DFT results

Calculations on orthorhombic Ba₂Cu₃P (Pmm2, No. 25) with MS0 (remark: doubtful: it includes the strain energy of another functional's geometry) yield an energy of formation of -0.32 eV per atom. With r²SCAN+rVV10, we obtain for trigonal Pb₃STe₂ (P3̄m1, No. 164) an energy of formation of -0.56 eV per atom. Calculations on monoclinic In₃Sb₂Te₆Y (Cm, No. 8) with HSE06 yield an energy of formation of -0.48 eV per atom. Calculations on KNa3C4N4 (Fmm2) with LDA (remark: doubtful: it includes the strain energy of another functional's geometry) yield an energy of formation of -0.17 eV per atom. With MACE-MPA-0 (machine-learned potential), we obtain for NaIn2I3 (Immm) an energy of formation of -0.86 eV per atom. Calculations on W3Mo3Al2 (Pmm2) with TM (remark: doubtful: it includes the strain energy of another functional's geometry) yield an energy of formation of -0.15 eV per atom. Calculations on LaAuAlSi2 (I4mm) with rVV10 yield an energy of formation of -0.46 eV per atom. With SCAN, we obtain for trigonal CN₂NbTa₅ (P3m1, No. 156) an energy of formation of -0.79 eV per atom. Calculations on tetragonal AgBa₄C₂LiO₁₀ (I4̄2m, No. 121) with MACE-MPA-0 (machine-learned potential) yield an energy of formation of -2.19 eV per atom. Calculations on monoclinic AlAs₂Ga₃N₂ (Cm, No. 8) with MS-PBEl yield an energy of formation of -0.16 eV per atom. With PBEsol, we obtain for orthorhombic Be₂SnTe₅Zn₂ (Imm2, No. 44) an energy of formation of -0.25 eV per atom. With LDA, we obtain for rhombohedral O₆Sc₃Y (R3̄, No. 148) an energy of formation of -3.81 eV per atom. With HSE06, we obtain for rhombohedral Al₄Rh (R3̄m, No. 166) an energy of formation of -0.40 eV per atom. With HSE06, we obtain for cubic CoNbPb (F4̄3m, No. 216) an energy of formation of 0.14 eV per atom. With MACE-MPA-0+D3(BJ) (machine-learned potential), we obtain for monoclinic Ba₂La₄O₃S₅ (Cm, No. 8) an energy of formation of -2.62 eV per atom. Calculations on monoclinic PdPtZn₁₀ (C2/m, No. 12) with PET-OMAD-S (machine-learned potential) yield an energy of formation of -0.26 eV per atom. Calculations on WIn2SbO8 (Cmmm) with HSE06 yield an energy of formation of -1.66 eV per atom. With optB88-vdW, we obtain for hexagonal C₂InPTa₄ (P6̄m2, No. 187) an energy of formation of -0.60 eV per atom. Calculations on orthorhombic Ge₂OSb₂ (Cmc2₁, No. 36) with r2SCAN yield an energy of formation of -0.27 eV per atom. Calculations on monoclinic GaInSSe₂ (Cc, No. 9) with SevenNet-0+D3(BJ) (machine-learned potential) yield an energy of formation of -0.59 eV per atom. With N12, we obtain for trigonal AlN₃ScY (P3m1, No. 156) an energy of formation of -1.31 eV per atom. Calculations on trigonal As₅In₆P (P3m1, No. 156) with PET-MAD-S 1.6+D3(BJ) (machine-learned potential) yield an energy of formation of -0.36 eV per atom. With PBEsol, we obtain for cubic Cu₄HfRu (F4̄3m, No. 216) an energy of formation of -0.12 eV per atom. With PET-OMat-S (machine-learned potential), we obtain for tetragonal Fe₂GeSi (P4/mmm, No. 123) an energy of formation of -0.20 eV per atom. With PBEsol, we obtain for cubic AgAlCl₆Rb₂ (Fm3̄m, No. 225) an energy of formation of -1.57 eV per atom. With r²SCAN+rVV10, we obtain for tetragonal NiSiZr₄ (I422, No. 97) an energy of formation of -0.54 eV per atom. Calculations on triclinic Cl₅ISnZr (P1, No. 1) with r2SCAN yield an energy of formation of -1.61 eV per atom. Experiment gives AlTi (P4/mmm) a formation enthalpy of -75 kJ/mol (298 K). Calculations on monoclinic AlTi (P2₁/m, No. 11) with RPA@r²SCAN yield an energy of formation of -0.37 eV per atom. Calculations on monoclinic BiGaSe (P2₁/m, No. 11) with HSE06+D3(BJ) yield an energy of formation of -0.35 eV per atom. Calculations on hexagonal BaCuP (P6₃/mmc, No. 194) with PBEsol yield an energy of formation of -0.79 eV per atom. With MACE-MPA-0 (machine-learned potential), we obtain for rhombohedral Br₃H₄NSn (R3, No. 146) an energy of formation of -0.78 eV per atom. Calculations on orthorhombic La₂OTe₂ (Ibam, No. 72) with PBEsol yield an energy of formation of -2.28 eV per atom.